{"formula": "Ba2PdAuP2", "sg": "P-6m2", "xc": "MACE-MPA-0 (machine-learned potential)", "energy of formation [eV/atom]": -0.9}
{"formula": "Pb3Sn3SeS5", "sg": "Cm", "case": "under biaxial strain of -1.5% in the (100) plane", "xc": "MACE-MPA-0 (machine-learned potential)", "lowest optical phonon at the zone centre (negative if imaginary) [cm⁻¹]": 37.19}
{"formula": "LaPdSn", "sg": "P-62m", "case": "+3% uniaxial strain along [11-20]", "xc": "r2SCAN", "lowest optical phonon at the zone centre (negative if imaginary) [cm⁻¹]": 67.37}
{"formula": "WPt2Cu", "sg": "P4/mmm", "xc": "SevenNet-l3i5 (machine-learned potential)", "remark": "doubtful: it relaxed to a cell whose proportions differ from the given one's by over 8%", "bulk modulus [GPa]": 219}
{"formula": "zirconium dialuminide", "sg": "P6/mmm", "xc": "PBEsol", "remark": "without LO-TO splitting", "top optical phonon [cm-1]": 409}
{"formula": "Sc2SbTe", "sg": "R3m", "xc": "mBEEF", "volume [Å³/atom]": 26}
{"formula": "Nb5Ga", "sg": "P2/m", "case": "+0.75% uniaxial strain along [100]", "xc": "MACE-MPA-0 (machine-learned potential)", "volume [Å³/atom]": 18}
{"formula": "LaYSc2Au4Si4", "sg": "C2/m", "xc": "PBEsol", "bulk modulus [GPa]": 110}
{"formula": "GaAl3P3Sb", "sg": "R3m", "xc": "PBEsol", "mean electron mass [m_e]": 0.22}
{"formula": "Al6P3AsSb2", "sg": "P3m1", "xc": "PBEsol", "elastic constant C33 [GPa]": 139.5, "elastic constant C44 [GPa]": 32.08, "Poisson's ratio (Hill average)": 0.273, "Vickers hardness (empirical estimate) [GPa]": 5.651, "longitudinal speed of sound in a polycrystal [km/s]": 5.963, "transverse speed of sound in a polycrystal [km/s]": 3.333}
{"formula": "MgBeSe2", "sg": "I-42d", "xc": "HSE06", "calculated band gap [eV]": 3.7}
{"formula": "cesium tetrachloropalladate(II)", "sg": "P4/mmm", "xc": "LAK", "remark": "doubtful", "mean electron mass [m_e]": 1.54}